Simulation summary

| formula | symmetry | system | theory | remark | result |
|---|---|---|---|---|---|
| shandite-type Pd3Pb2S2 | - | (0001) face | RPBE | - | adsorption energy of H by RPBE 0.31 eV |
| Li4MgSi | P6/mmm | - | DFT (r2SCAN) | - | shear modulus 34 GPa; Young's modulus 76 GPa |
| C2O2N2Br2 | P21/c | - | r2SCAN+rVV10 | - | density 2.78 g/cm³; energy above competing phases 413 meV/atom; cohesive energy 4.33 eV/atom |
| ZrNi4Pd | F-43m | - | DFT (r2SCAN) | - | largest atomic moment 0.38 μB; magnetisation 0.19 T; size of the spin polarisation at Fermi level 59 %; lead of parallel spins over the best other order 5 meV per magnetic atom |
| Tb7CoI12 | R-3 | - | hybrid DFT (HSE06) | 4f levels left out | calculated band gap 0.62 eV |
| ScTi4N5 | Immm | temperature: 1600 | PET-MAD | - | difference between the largest and the smallest expansion along the cell's axes, from 300 K to 1600 K, in dynamics under a universal potential 0.6 10⁻⁶/K |
| BiCdO3 | R3 | (11-20) surface | band alignment in G0W0 (on r2SCAN's bands) | - | ionisation energy by G0W0 6.82 eV; electron affinity by G0W0 at the most stable face 4.91 eV |
| ZrFeSi | Pnma | (101) surface | DFT (r2SCAN) | on (101), next to Fe and Zr | energy of H2's fragments side by side in r2SCAN -2.31 eV |
| Pd3S2 | R32 | (10-11) face | RPBE | - | adsorption energy of H by RPBE 0.20 eV |
| Sb2TeS5 | Cmcm | - | r2SCAN+D4 | - | density 3.67 g/cm³; energy above competing phases 115 meV/atom |
| Mg3In2Se6 | R-3m | - | G0W0 from r2SCAN (with r2SCAN's spin-orbit coupling added) | - | calculated least direct gap by G0W0 with spin-orbit coupling 1.97 eV; calculated excess of the least direct gap over the band gap by G0W0 with spin-orbit coupling 0.00 eV |
| CaAu6 | C2/c | (112) face | DFT (r2SCAN) | - | surface energy 0.89 J/m² |
| Cs2CdTe2 | Ibam | neutral Te vacancy, Te-rich | r2SCANh | - | formation energy 2.94 eV |
| Ca2RhCu2 | Immm | (001) face | RPBE | - | adsorption energy of H by RPBE -0.199 eV; adsorption energy of CO by RPBE -1.43 eV; adsorption energy of H less that of CO by RPBE 1.23 eV |
| scheelite-type ScVO4 | I4_1/a | interstitial Cl | the study of a defect in HSE06 (with r2SCAN's lattice and size correction) | - | defect's donor level by HSE06, below the conduction-band bottom 1.76 eV; defect's acceptor level by HSE06, above the valence-band top 2.91 eV; defect's deepest level by HSE06, from the nearer band edge 1.76 eV |
| Pd4Ag | R-3m | (01-15) face | DFT (r2SCAN) | - | work function 5.03 eV |